ωB97M-V//ωB97X-D3(BJ) predicts that the gas-phase electron-impact dissociative ionization RuFCl₃ + e⁻ → F⁺ + RuCl₃ + 2e⁻ (remark: not checked against measurements; a ground state's spin is unsure) has a thermochemical threshold energy at 0 K of 20.66 eV. CCSD(T)//ωB97X-D3(BJ) predicts that the gas-phase dissociative electron attachment e⁻ + MnMe(CO)2 → MnMe(CO)⁻ + CO (remark: not checked against measurements) has a thermochemical threshold energy at 0 K of -0.17 eV. B2GP-PLYP-D3(BJ)//ωB97X-D3(BJ) gives gas-phase SbCl₂⁺ production via e⁻ + SbCl₂(SH) → SbCl₂⁺ + SH + 2e⁻ (remark: not checked against measurements) a thermochemical threshold energy at 0 K of 10.84 eV. ωB97M-V//ωB97X-D3(BJ) gives electron-attachment-induced PH₃ loss from gas-phase NbF₅(PH₃) giving NbF₅⁻ (remark: not checked against measurements) a thermochemical threshold energy at 0 K of -1.50 eV. PBE0-D3(BJ)//ωB97X-D3(BJ) gives the gas-phase dissociative ionization e⁻ + SiMe2(iPr) → SiMe2 + iPr⁺ + 2 e⁻ (remark: not checked against measurements) a thermochemical threshold energy at 0 K of 9.82 eV. B2GP-PLYP-D3(BJ)//ωB97X-D3(BJ) predicts that the gas-phase dissociative ionization e⁻ + ZrF4(NHMe2) → ZrF3(NHMe2)⁺ + F + 2 e⁻ (remark: not checked against measurements) has a thermochemical threshold energy at 0 K of 12.41 eV. PBE0-D3(BJ)//ωB97X-D3(BJ) predicts that the electron-induced dipolar dissociation of gaseous RuCl₂(CO)₃ into Cl⁻ and RuCl(CO)₃⁺ (remark: not checked against measurements) has a thermochemical threshold energy at 0 K of 7.49 eV. PBE0-D3(BJ)//ωB97X-D3(BJ) gives the reaction Sb(SiH₃)₃(g) + e⁻ → Sb(SiH₃)₂(g) + SiH₃⁺(g) + 2e⁻ (remark: not checked against measurements) a thermochemical threshold energy at 0 K of 10.76 eV. r2SCAN-D4//ωB97X-D3(BJ) gives the gas-phase dissociative electron attachment e⁻ + Nb(NtBu)F3 → NbF3 + NtBu⁻ (remark: not checked against measurements; a ground state's spin is unsure) a thermochemical threshold energy at 0 K of 5.33 eV. ωB97M-V//ωB97X-D3(BJ) predicts that e + MoH(CO) → H + Mo(CO)+ + 2e (dissociative ionization, gas phase) (remark: not checked against measurements) has a thermochemical threshold energy at 0 K of 9.06 eV. PBE0-D3(BJ)//ωB97X-D3(BJ) gives the gas-phase dissociative electron attachment e⁻ + PFCl → PCl⁻ + F (remark: not checked against measurements) a thermochemical threshold energy at 0 K of 3.67 eV. PBE0-D3(BJ)//ωB97X-D3(BJ) predicts that the gas-phase DEA reaction IrClBr₃ + e⁻ → IrClBr₂ + Br⁻ (remark: not checked against measurements; a ground state's spin is unsure) has a thermochemical threshold energy at 0 K of -1.41 eV. ωB97M-V//ωB97X-D3(BJ) predicts that electron-attachment-induced OH loss from gas-phase CoO(OH) giving CoO⁻ (remark: not checked against measurements; a ground state's spin is unsure) has a thermochemical threshold energy at 0 K of 2.29 eV. CCSD(T)//ωB97X-D3(BJ) gives the gas-phase dissociative ionization e⁻ + SF5 → SF4⁺ + F + 2 e⁻ (remark: not checked against measurements) a thermochemical threshold energy at 0 K of 13.39 eV. PBE0-D3(BJ)//ωB97X-D3(BJ) gives the gas-phase dissociative ionization e⁻ + AlBrI2 → AlI2 + Br⁺ + 2 e⁻ (remark: not checked against measurements) a thermochemical threshold energy at 0 K of 15.77 eV. PBE0-D3(BJ)//ωB97X-D3(BJ) gives the gas-phase dissociative ionization e⁻ + InH(NEtMe) → InH + NEtMe⁺ (rearranged) + 2 e⁻ (remark: not checked against measurements) a thermochemical threshold energy at 0 K of 6.33 eV.